DFT results

formula & space group & method & net moment [μB per atom] \\
\hline
Zr$_{5}$NiSb$_{3}$ & P6$_{3}$/mcm & r2SCAN & 0.00 \\